Simulation summary

Calculations on the reaction O-H* + MoO2Cl2 → O-MoO2Cl* + HCl at a full inhibitor layer of phenylphosphonic acid (bound by PhPO3H2 + OH* → PC6H6O3* + H2O; 3.4 per nm²), less one molecule per cell, on amorphous SiO2 with 4.1×10¹⁴ OH/cm² (surface cell area 1.45 nm², p = 10 Pa) with transition-state theory on optB88-vdW//r2SCAN+rVV10 (remark: not checked against measurements; one patch of a glass that a learned potential made; the slab has a lower form; with estimated vibrations) yield a log10 of the surface reaction rate constant relative to the adsorbed state, k in s⁻¹, T = 400 °C of 2.0. Calculations on the reaction O-H* + Hf(NMe2)4 → O-Hf(NMe2)3* + HNMe2 (Hf(NMe2)4 = tetrakis(dimethylamido)hafnium) at a full inhibitor layer of (3-aminopropyl)triethoxysilane (bound by APTES + H* → SiC7H18NO2* + C2H6O; 1.7 per nm²) on amorphous HfO2 with 6.7 OH per nm² (1.19 nm² cell, gas at 10 Pa) with transition-state theory on optB88-vdW//r2SCAN+rVV10 (remark: not checked against measurements; from a constrained structure, not a true saddle; one patch of a glass that a learned potential made; the true top may be higher; with estimated vibrations) yield a log10 of the surface reaction rate constant relative to the adsorbed state, k in s⁻¹, T = 250 °C of -5.2. Calculations on the reaction Hf(MeCp)2Me2 → Hf(MeCp)Me2* + MeCp* (Hf(MeCp)2Me2 = dimethylbis(methylcyclopentadienyl)hafnium) at a full inhibitor layer of aniline (bound by aniline → C6H6N* + ½ H2; 2.7 per nm²) on clean W(110) (surface cell area 1.48 nm², p = 10 Pa) with transition-state theory on rev-vdW-DF2//r2SCAN+rVV10 (remark: not checked against measurements; from a constrained structure, not a true saddle; the inhibitors move aside, over an unknown barrier; with estimated vibrations) yield a log10 of the surface reaction rate constant relative to the adsorbed state, k in s⁻¹, T = 250 °C of -42.2. With transition-state theory on rev-vdW-DF2//r2SCAN+rVV10, we obtain for the reaction Ta(NtBu)(NMe2)3 → Ta(NtBu)(NMe2)2* + NMe2* (Ta(NtBu)(NMe2)3 = (tert-butylimido)tris(dimethylamido)tantalum) on bare Cu(111) (1.48 nm² cell, gas at 10 Pa) (remark: this method missed its lab check on sticking probabilities) a log10 of the surface reaction rate constant relative to the adsorbed state, k in s⁻¹, T = 250 °C of 7.4. Calculations on the reaction [C4H8O3P]H* + RuO4 → [C4H8O3P]ORuO2(OH)* at a full inhibitor layer of butylphosphonic acid (bound by BuPO3H2 → PC4H10O3* + ½ H2; 5.7 per nm²) on bare Ru(0001) (1.57 nm² cell, gas at 10 Pa) with transition-state theory on rev-vdW-DF2//r2SCAN+rVV10 (remark: not checked against measurements; each molecule is taken to wait as the bound ion; the adsorbed precursor is ionized, so this holds only at about one per cell; the reference layer relaxed to a lower form; with estimated vibrations) yield a log10 of the surface reaction rate constant relative to the adsorbed state, k in s⁻¹, T = 250 °C of -1.7. Calculations on the reaction MoF6 → MoF4* + F* + F* at a full inhibitor layer of ethanol (bound by EtOH → C2H5O* + ½ H2; 5.9 per nm²), less one molecule per cell, on bare Mo(110) (1.54 nm² cell, gas at 10 Pa) with transition-state theory on rev-vdW-DF2//r2SCAN+rVV10 (remark: not checked against measurements; the inhibitors move aside, over an unknown barrier; the reference layer relaxed to a lower form; with estimated vibrations) yield a log10 of the surface reaction rate constant relative to the adsorbed state, k in s⁻¹, T = 400 °C of 7.7. Calculations on the reaction Ru(tmm)(CO)3 → Ru(tmm)(CO)2* + CO (Ru(tmm)(CO)3 = tricarbonyl(trimethylenemethane)ruthenium) at a full inhibitor layer of aniline (bound by aniline + OH* → C6H6N* + H2O; 3.6 per nm²), less one molecule per cell, on wurtzite CoO(0001) with 5.7 bridging OH per nm² (a model of cobalt's native oxide) (1.40 nm² cell, gas at 10 Pa) with transition-state theory on rev-vdW-DF2//r2SCAN+rVV10 (remark: not checked against measurements; from a constrained structure, not a true saddle; this method nearly closes the oxide's gap; with estimated vibrations) yield a log10 of the surface reaction rate constant relative to the adsorbed state, k in s⁻¹, T = 250 °C of 1.9. Calculations on the reaction Mo(C6H6)2 → Mo(C6H6)* + C6H6* on bare cubic TaN(100), distorted (1.54 nm² cell, gas at 10 Pa) with transition-state theory on optB88-vdW//r2SCAN+rVV10 (remark: r2SCAN+rVV10 missed its lab check on sticking probabilities; a lower, reacted state exists; a structure isn't fully relaxed; from a constrained structure, not a true saddle; its electronic state is in doubt; the ideal slab's distortion is peculiar to this cell; with estimated vibrations) yield a log10 of the surface reaction rate constant relative to the adsorbed state, k in s⁻¹, T = 250 °C of 12.4 and a log10 of the reaction probability at 250 °C of 0.0.